Calculated properties

Task: estimate the rev-vdW-DF2//r2SCAN+rVV10 result for the reaction InMe3 → InMe2* + Me* (dissociative adsorption) on clean copper (111) surface (surface cell area 0.88 nm²) (remark: not checked against measurements).
Answer: binding energy before reaction (negative if bound) -0.80 eV and ΔE_rxn from the separated reactants to the product -1.31 eV

Task: estimate the DD-PBE0 result for O interstitial in amorphous InGaZnO4 (cooling rate 3 K/ps) (peroxide-type site, coordination in charge state 0: O_a (Ga 2.02 Å, In 2.22 Å), O_b (In 2.16 Å, In 2.24 Å), Fermi level: CBM, reference: ½O2) (remark: a learned potential made the glass; not checked against measurements, and a related check on crystals missed; one site in one model).
Answer: formation energy in charge state 0 1.29 eV and formation energy in charge state -2 -1.55 eV

Task: estimate the r2SCAN+rVV10 result for the reaction O-H* + Ru(EtCp)2 → O-Ru(EtCp)* + EtCpH (Ru(EtCp)2 = bis(ethylcyclopentadienyl)ruthenium) at a full inhibitor layer of bis(dimethylamino)dimethylsilane (bound by SiMe2(NMe2)2 + H* → SiC4H12N* + C2H7N; 0.7 per nm²) on model SiOCH: methylated a-SiO2, 2.8 Si-CH3 nm⁻², 1.4 OH nm⁻² (1.45 nm² surface unit cell) (remark: not checked against measurements; one patch of a glass that a learned potential made; the slab may have a lower form).
Answer: ΔEr for forming the adsorbed products from the non-interacting reactants 0.94 eV and net reaction energy with reactants and products at infinite separation 2.40 eV

Task: estimate the PBEsol + Landauer transport result for tantalum at the symmetric [-111] tilt boundary Σ7 (321) of bcc molybdenum (occupying Mo lattice sites, 2.69 solutes per nm²) (remark: the same calculation in r2SCAN missed its lab check on pure metals' clean boundaries; may not be converged).
Answer: solute-induced increase in specific grain boundary resistance 0.053 fΩ m², resistance–area product (RA) 0.791 fΩ m², mean electron reflection probability 49.4 % and Landauer conductance per unit cross-sectional area 0.6239 ×10¹⁵ S/m²

Q: What does optB88-vdW//rev-vdW-DF2 give for the reaction NH* → H* + N* on Ru(0001) precovered with 9.8 NH per nm² (1.02 nm² cell) (remark: the same calculation in rev-vdW-DF2 missed its lab check on clean surfaces' barriers; the layer rearranges into a higher form than its reference, and a lower one may exist)?
A: The Ea from the adsorbed reactant is 1.19 eV, the reverse activation barrier from the separately adsorbed products is 0.78 eV and the difference in gas-referenced transition-state energy between the covered and clean surfaces (covered − clean) is 1.21 eV.

Q: What does a collision-limit estimate on CCSD(T)//PBE0-D3(BJ) give for the gas-phase reaction LaCp2(NH2) → LaCp2 + NH2 (remark: not checked against measurements; a large T1 diagnostic)?
A: The log₁₀ of the upper-bound high-pressure-limit rate coefficient in s⁻¹ at 200 °C is -27.4, the log₁₀ of the upper-bound high-pressure-limit rate coefficient in s⁻¹ at 300 °C is -19.8 and the log₁₀ of the upper-bound high-pressure-limit rate coefficient in s⁻¹ at 400 °C is -14.4.

Q: What does ωB97X-D3(BJ) give for the gas-phase abstraction Al(N(CH3)2)3 + OH → Al(CH3NCH2)(N(CH3)2)2 + H2O?
A: The S(products) − S(reactants) at 298 K and 1 bar is 27.7 J/(mol K) and the vibrational zero-point term in ΔrH is -3.1 kJ mol⁻¹.

Task: estimate the PBEsol ΔSCF on r2SCAN+rVV10 geometries result for an N atom (in C7H14HfN3; bonded to H, N and Hf; accepting an H bond from N) of the adsorbed product of the step N-Hf(C5H5)(NMe2)2* + N2H4 → N-Hf(C5H5)(NMe2)(NHNH2)* + HNMe2 (earlier: HfCp(NMe2)3 binds at N-H and loses NMe2 as HNMe2) on β-Si3N4 (0001) with surface densities of 6.0 nm⁻² for NH2 and 6.0 nm⁻² for NH (at a coverage of 0.67/nm²) (remark: its lab check passed, but had no case like this; the product may have lower forms).
Answer: N 1s core ionization energy (relative to the vacuum level of the surface with no adsorbate, calibrated using one experimental peak) 402.92 eV and ΔBE(N 1s) vs. the substrate peak 2.37 eV

Q: What does DFT (LDA) give for w-Al0.67Sc0.33N:In with In at 4.17% of cation sites (σ = 0, monodomain, single SQS configuration, Al30Sc16In2N48) (remark: the same calculation in r2SCAN+rVV10 missed its lab check)?
A: The piezoelectric strain constant d33 is 32.1 pm/V, the piezoelectric strain constant d31 is -11.5 pm/V, the piezoelectric strain constant d15 is -2.7 pm/V and the clamped-film piezoelectric coefficient d33,f along c is 14.93 pm/V.

Task: estimate the PBE0-D3(BJ)//ωB97X-D3(BJ) result for the gas-phase dissociative ionization e⁻ + Si(OH)2(OEt) → Si(OH)2⁺ + OEt + 2 e⁻ (remark: not checked against measurements; a structure keeps a stray imaginary mode).
Answer: thermochemical onset at 0 K 11.73 eV

Q: What does r2SCAN+rVV10 give for the band of the antisymmetric Si-C stretch of CH3 bonded to Si (mixed with the rock of CH3 bonded to Si; one mode per cell) at the reacting site after the step SiMe3(NMe2) → SiMe3* + NMe2* on clean silicon (100) surface with p(2×2) dimer buckling (1.2 nm² supercell) (remark: the product may have lower forms)?
A: The average bond length for the stretching mode is 1.876 Å, the Cartesian interatomic force constant along the bond is 13.7 eV/Å² and the relative contribution of the named vibration to the band is 47 %.

Q: What does scalar-relativistic r2SCAN give for a neutral He atom interacting with a neutral Hf atom in vacuum (Φ = V/VC, with VC the bare-nucleus Coulomb repulsion, lowest electronic state found) (remark: not checked against measurements; lacks spin-orbit coupling, which matters here)?
A: The screening function χ at an internuclear separation of 2 Å is 0.000470, the screening function χ at an internuclear separation of 2.2 Å is 0.000364, the screening function χ at an internuclear separation of 2.4 Å is 0.000299, the screening function χ at an internuclear separation of 2.6 Å is 0.000249, the screening function χ at an internuclear separation of 2.8 Å is 0.000210 and the screening function χ at an internuclear separation of 3 Å is 0.000178.

Task: estimate the DFT-r2SCAN result for an O atom (neighbours Ga at 1.91 Å (which has 4 O), Zn at 2.01 Å (4 O), In at 2.26 Å (5 O), In at 2.28 Å (5 O); 2.14 Å from the defect) at an O vacancy (charge +2; the missing O was bonded to 1 In, 1 Ga and 2 Zn; nearest metals Zn at 2.0 Å, Ga at 2.1 Å, In at 2.3 Å, Zn at 2.8 Å and Zn at 3.0 Å) in a-InGaZnO (In:Ga:Zn = 5:1:6) (remark: not checked against measurements; a learned potential made the glass; without the cell's charged background, about 0.2 eV higher per unit of positive charge; with the core hole its sign may differ).
Answer: initial-state O 1s core-level shift (CLS) from the mean O binding energy in the defect-free film 1.33 eV and initial-state O 1s core-level shift (CLS) from the same atom's binding energy in the pristine structure 1.24 eV

Task: estimate the ωB97M(2)//PBE0-D3(BJ) result for the gas-phase reaction InMe2(nBu) → InHMe2 + C4H8 (C4H8: 1-butene) (remark: not checked against measurements).
Answer: molar enthalpy of reaction, Δ_rH_m, at 298 K 96.0 kJ mol⁻¹

Q: What does PBE0-D3(BJ)//ωB97X-D3(BJ) give for the electron-attachment-induced fragmentation of vapor-phase InBrI into InBr⁻ and neutral I (remark: not checked against measurements)?
A: The thermochemical onset at 0 K is 0.42 eV.

Task: estimate the r2SCAN+rVV10 result for the reaction SiH2Cl2(g) → SiHCl2* + H* (dissociative adsorption) at the two atoms of one dimer (bare Si and bare Si) on clean 2×1 surface of pseudomorphic Si0.5Ge0.5(001) with the Si in-plane lattice parameter (in-plane strain −2.0%) (surface cell area 2.36 nm²) (remark: not checked against measurements; one random arrangement of the alloy).
Answer: binding energy before reaction (negative if bound) -0.47 eV and ΔE_rxn from the separated reactants to the product -2.32 eV

Task: estimate the DFT-r2SCAN result for an O atom (neighbours Ga at 1.86 Å (which has 4 O), Ga at 1.92 Å (4 O), Ga at 1.95 Å (5 O)) in amorphous ternary oxide containing indium and gallium in a mole ratio of 2 to 1 (pristine, quenched model 1) (remark: not checked against measurements; a learned potential made the glass).
Answer: initial-state O 1s core-level shift (CLS) from the mean O binding energy in the defect-free film 0.66 eV

Task: estimate the r2SCAN on r2SCAN+rVV10 geometries result for a freestanding (101)-oriented HfO2 thin film 16 cation layers thick, cut from the ferroelectric orthorhombic Pca2_1 phase (polar axis ∥ c, adsorbate-free, P+ and P− faces refer to the as-cut slab) (remark: not checked against measurements; the film left that phase as it relaxed, and what it became depends on the search; the phase may yet survive in DFT; a lower form may have been missed).
Answer: slab energy in excess of the bulk crystal divided by the total area of both surfaces 2.158 J m-2, ΔE vs. bulk monoclinic (P21/c) 368.1 meV per cation and E_vac(P+ face) − E_vac(P− face) -0.30 eV

Task: estimate the a collision-limit estimate on CCSD(T)//PBE0-D3(BJ) result for the gas-phase reaction SnHI3 → SnHI2 + I (remark: not checked against measurements).
Answer: log₁₀ of the upper-bound high-pressure-limit rate coefficient in s⁻¹ at 200 °C -9.3, log₁₀ of the upper-bound high-pressure-limit rate coefficient in s⁻¹ at 300 °C -4.6 and log₁₀ of the upper-bound high-pressure-limit rate coefficient in s⁻¹ at 400 °C -1.3

Q: What does rev-vdW-DF2 give for solid Zn4(C4H10NO)3(OMe)(Me)4 (C4H10NO has SMILES CCN([O-])CC) (molecular crystal, space group R3, 1 formula unit per primitive cell) (remark: this method missed its lab check on differences between like compounds; this functional's sublimation energies depend on the pseudopotentials)?
A: The sublimation energy excluding zero-point and thermal contributions is 143.2 kJ mol⁻¹, the enthalpy of sublimation at 298 K is 139.8 kJ mol⁻¹, the rigid-molecule static sublimation energy (in-crystal molecular geometry) is 151.8 kJ mol⁻¹ and the negative of the intramolecular strain energy in the crystal is -8.7 kJ mol⁻¹.

Q: What does LAK on r2SCAN geometries give for an O atom (bonded to 1 In and 2 Ga; 2.51 Å from the defect) at an O vacancy holding one H (charge +1; as H on metal; the missing O was bonded to 1 In, 1 Ga and 1 Zn; nearest metals Ga at 1.8 Å, In at 2.1 Å, Zn at 2.5 Å, Ga at 2.8 Å and Zn at 3.4 Å) in a-InGaZnO (In:Ga:Zn = 1:2:1) (remark: such values missed their lab check; a learned potential made the glass)?
A: The ¹⁷O C_Q is 4.32 MHz.

Task: estimate the HISS result for a trivalent silicon center (three Si-Si back bonds) plus added chlorine near the (001) Si/HfO2 boundary (in the silicon, 0.6 Å away from interface 1 with HfO2, top (001) face) (remark: one site in one model; shallow levels aren't counted; a lower structure may be missing).
Answer: charge state stable for all Fermi levels in the Si band gap 0.00 e

Task: estimate the ωB97M-V//ωB97X-D3(BJ) result for dissociative ionization of gaseous W(O)H2 into WH2 + O⁺ + 2 e⁻ by electron impact (remark: not checked against measurements).
Answer: thermochemical onset at 0 K 21.33 eV

Q: What does DFT (LDA) give for polar orthorhombic (Pca21) ZrO2 with Y on 3.12% of the cation sites, Sc on 3.12% of the cation sites and compensating vacancies on 1.56% of the O sites (stress-free, one quasi-random Zr30YScO63 cell, uniform polarization reversal with the polar and spacer layers swapping roles) (remark: not checked against measurements)?
A: The polarization switching barrier is 32.7 meV per formula unit, the energy of the switched state relative to the initial state, with the dopant sites unchanged is 19.0 meV per formula unit and the ferroelectric polarization Ps along c, half of the total reversal 2P_s is 50.9 μC/cm².

Task: estimate the harmonic transition-state theory on rev-vdW-DF2 result for cleavage of the bond between Al and the N(CH3)2 ligand in Al(N(CH3)2)Cl* yielding AlCl* and N(CH3)2* on Al-terminated γ-TiAl(110) (remark: this method missed its lab check on barriers).
Answer: log10 k_fwd (s⁻¹) at 200 °C 4.0, log10 k_fwd (s⁻¹) at 300 °C 5.6, log10 k_fwd (s⁻¹) at 400 °C 6.8 and common logarithm of the rate constant of the back reaction in s⁻¹ per site, at 300 °C and unit coverages 8.8

Q: What does DFT-r2SCAN give for a pair made of F substituting for O and a La vacancy (F_{O}–V_{La}) in A-lanthanum(III) oxide (ground-state configuration in each charge state) (remark: the supercell may bias an open shell's anisotropy; not checked against measurements)?
A: The change in formation energy per unit tensile biaxial strain in the (001) plane for charge state -3 with the Fermi level at the valence band maximum is -195 meV/%, the strain derivative of the defect formation energy for uniaxial stress along [100] (tensile strain positive), charge state -3, EF at the VBM, minimum over defect orientations is -38 meV/% and the max ∂E_form/∂ε for [100] uniaxial stress, tension positive, maximum taken over orientations, charge state q = -3, εF = VBM is -37 meV/%.

Task: estimate the PBE0-D3(BJ)//ωB97X-D3(BJ) result for the gas-phase ion-pair formation e⁻ + InMe2(hfac) → InMe2⁺ + hfac⁻ + e⁻ (hfac: hexafluoroacetylacetonato) (remark: not checked against measurements).
Answer: thermochemical onset at 0 K 6.16 eV

Task: estimate the HSE06 (partly with r2SCAN force constants) + T-matrix and Boltzmann transport result for a Ni interstitial defect (Ni_{i}) in 3C-carborundum [F-43m, no. 216] (BTE-RTA at 300 K, neutral defect density of 1e20 cm^-3) (remark: the same calculation in r2SCAN missed its lab check; may not be converged in the phonon mesh).
Answer: vibrational frequency below which modes carry 50% of the phonon heat flux 2.9 THz and MFP below which phonons contribute 50% of the lattice thermal conductivity 730 nm

Q: What does DFT-r2SCAN give for the 90° Shockley partial in AlP [F-43m] (Burgers vector 1/6⟨112⟩, line along ⟨110⟩, glide plane (111), core structure: glide set, with the single-period reconstruction, dipole array with cores 19 Å apart) (remark: not checked against measurements)?
A: The pre-logarithmic factor of the dislocation elastic energy is 0.174 eV/Å and the excess volume per unit length, mean of the Al and P cores is -0.5 Å³/Å.

Q: What does scalar-relativistic r2SCAN give for a neutral Mg atom interacting with a neutral Al atom in vacuum (most stable electronic state found)?
A: The E(next) − E(lowest) for the electron configurations found at R = 2.2 Å is 0.27 eV, the E(next) − E(lowest) for the electron configurations found at R = 2.4 Å is 0.63 eV and the E(next) − E(lowest) for the electron configurations found at R = 2.6 Å is 0.68 eV.

Task: estimate the binary-encounter-Bethe (BEB) theory on Hartree-Fock orbitals with an ωB97M-V threshold result for gaseous NI (name: nitrogen monoiodide) (remark: not checked against measurements; its ionization threshold is unsure).
Answer: total ionisation cross section σ_ion for 70 eV electrons 6.42 Å², total ionisation cross section σ_ion for 100 eV electrons 6.04 Å², total ionisation cross section σ_ion for 200 eV electrons 4.58 Å², total ionisation cross section σ_ion for 500 eV electrons 2.60 Å² and total ionisation cross section σ_ion for 1000 eV electrons 1.55 Å²

Task: estimate the ωB97M-V//ωB97X-D3(BJ) result for the gas-phase dissociative electron attachment e⁻ + Sn(OH)(Me-amd) → Sn(Me-amd)⁻ (rearranged) + OH (Me-amd: N,N'-dimethylacetamidinato) (remark: not checked against measurements; a ground state's spin is unsure).
Answer: thermochemical onset at 0 K 3.88 eV